| Formula | Symmetry | System | Method | Remark | Result |
|---|---|---|---|---|---|
| Ti3PN | Cmcm | (110) surface, 6.0 Å film | PBEsol | - | E_vac − EF 3.52 eV |
| TiIrRhIn | I-4m2 | Mo at the Ti position, on 1 of 8 sublattice sites | r²SCAN | - | lattice parameter a 4.198 Å; unit-cell parameter c 7.085 Å; mean dopant–neighbour distance over the 12 closest atoms 2.817 Å; lattice volume change on a per-atom basis 0.163 % |
| MgGa2HfO6 | R3 | - | r2SCAN-L | - | volume per atom 10.5 Å^3/atom |
| Ti2Rh3(001) slab | I4/mmm | 22.4 Å slab | r²SCAN | - | surface energy per unit area 1.72 J m-2 |
| La4MnOS6 | P63mc | - | PBEsol+DMFT | not the ground state | largest lasting magnetic moment of any d shell in the paramagnetic regime 4.751 μB; instantaneous d-shell moment (maximum over sites) 4.778 μB |
| 3R beta-CuCNS | - | W at the Cu position, on 1 of 8 sublattice sites | MS0 | - | M_tot per cell 1 μB; largest atomic spin magnetic moment 0.329 μB |
| Pt7SnSb2 | I4/mmm | - | HSEsol | - | calculated E_gap 0.00 eV |
| SrMgP2O7 | C2 | - | LDA | doubtful: it includes the strain energy of another functional's geometry | formation energy -2.92 eV atom⁻¹ |
| C54 TiSi2 | Fddd | V substituting for Ti, 1 in 12 | HSE06 | - | density of states within about 0.4 eV of the Fermi energy 0.263 states/eV per atom |
| Zr3TiSeTe7 | P3m1 | neutral antisite Se on the Te sublattice (site 7 of 7), simulation box of 36 atoms | rVV10 | - | density of states within about 0.4 eV of the Fermi energy 0.472 states/eV per atom |
| RbCaCO3F(11-20) slab | P-6m2 | 12.8 Å slab | HSE12 | - | ionization energy 7.04 eV |
| Ge5Si3C2(100) slab | Imm2 | 7.2 Å slab | LDA | - | E_vac − EF 4.51 eV |
| B7P2As3Sb2 | R3m | N at the P position (site 1 of 2), on 1 of 6 sublattice sites | M11 | - | calculated maximum bandgap in the neighbourhood of the Fermi energy 4.690 eV; calculated HOMO-LUMO energy gap ΔEHL 4.690 eV |
| Y3Ni2AuIn3(10-10) slab | P-62m | 19.5 Å slab | r²SCAN | - | mean nearest-neighbor separation 2.794 Å; height difference between the highest and lowest nuclei in the film 18.14 Å; shortest interatomic distance 2.640 Å |
| MgCdZn4S6 | R3m | neutral Cd vacancy, 48 atoms per supercell, pure elements as reference | r²SCAN | doubtful | formation energy E_f 4.00 eV |
| Hf2InB2 | Cmmm | (110) surface, 9.1 Å film | PBEsol | - | surface energy per unit area 2.41 J m-2 |